Computed values

Ce6YO12 [R-3] by HSE06 -> computed E_gap 0.18 eV
AlY₂Zn₇(112) surface [P4mm, tetragonal] by r²SCAN (remark: on the ZnAl side of (112), N next to Y, H to Y and Zn) -> r2SCAN activation energy for NH₃ dissociation from the gas phase 0.04 eV, energy barrier for NH₃ dissociation from the molecularly adsorbed state (r²SCAN) 1.21 eV, transition-state (TS) energy for NH₃ splitting at the r2SCAN level 0.036 eV
CdAlAsTe [R3m] by r²SCAN -> total magnetic moment per atom 0.00 μ_B/atom
Al₁₈CoMn₈Ni₉(10-1) surface [C2/m, monoclinic] by r²SCAN -> surface energy per unit area 1.92 J/m²
Pt₃Sb₄Zr₃ [I-43d, cubic], hydrogen interstitial defect by the study of a defect (r²SCAN+rVV10, against HSE06's band edges) -> defect formation energy at mid-gap under the most favorable growth conditions 1.45 eV
D019 Fe3Sn [P63/mmc], (0001) surface by r²SCAN -> r²SCAN adsorption energy of H -0.834 eV
Ga₃Mn₂ [P4/m, tetragonal] by r²SCAN -> formation energy -0.18 eV atom⁻¹
MgOZr₃ [Cmcm, orthorhombic], oxygen self-interstitial by r²SCAN -> O–host binding energy for a single guest atom 5.33 eV, relaxation volume of one O interstitial 0.2 Å^3, change in total magnetic moment of the cell on adding one O atom 0.00 μB
Cd₈HgMg₃Te₁₂ [P1, triclinic] by r²SCAN with spin-orbit coupling -> r2SCAN spin splitting at the valence band maximum 0.000 meV, r²SCAN linear spin-splitting constant α_VBM 0.03 eV Å, Rashba-like share of the spin pattern at the top of the valence band (r2SCAN meta-GGA) 0.00 %, r²SCAN spin-splitting energy ΔE at the CBM 0.000 meV, r²SCAN linear spin-splitting constant α_CBM 0.06 eV Å
LuNi4As2 [P42/mnm] by r²SCAN -> mass density 9.81 g/cc, energy relative to the most stable decomposition products -6 meV per atom, cohesive energy 4.72 eV atom⁻¹, Fermi-level density of states 0.64 per eV per atom
NScTh₃(211) surface [Pm-3m, cubic] by r²SCAN -> vacuum work function 3.20 eV
GaGeTi(010) surface [Cmcm, orthorhombic] by RPBE (remark: on (010), next to Ti) -> E_ads(dissociated H₂O, adjacent fragments, RPBE) -0.08 eV